Computed values

Within r2SCAN on r2SCAN+rVV10 geometries, an isolated slab with 6 metal-atom layers built from bulk P42/nmc ZrO2 in the (110) orientation (3.6 × 3.6 × 5.2 Å cell setting, surface peroxide formed by adding 2 O per face per 26 Å² cell) (remark: not checked against measurements; the bare film is only metastable; it may have no barrier to the lower form; only metastable) is found to have an adsorption energy per O atom as peroxide, relative to the bare film and O2 (negative if favorable) of -0.014 eV.
a free-standing HfO2 slab (parent phase: polar orthorhombic Pca21, orientation: (111), cation layers: 3) (polar c axis, 1 O²⁻ moved from the negative face to the positive face per 1×2 surface supercell of 90 Å²) was studied in one-shot HSE06 on r2SCAN+rVV10 orbitals and geometries (remark: not checked against measurements), where its total-energy difference from the pristine slab per charge pair introduced at the surfaces (negative = stabilizing) equals -0.249 eV and its Δ(E_vac − E_VBM) relative to the bare film (bulk VBM, mean of the two faces) equals -0.07 eV.
Within r2SCAN+rVV10, a free-standing (001) film of 6 cation layers cut from polar orthorhombic (Pca21) Hf0.5Zr0.5O2 (polar axis c, Hf and Zr in alternate planes, at -3% biaxial strain, with 1 × (OH⁻ added on the positive face and H⁺ added on the negative face) per 25 Å² cell) (remark: not checked against measurements; rough, as the bare film leaves this phase) is found to have a formation energy per pair of surface charges from the clean film and H2O (negative when energetically favoured) of -0.463 eV.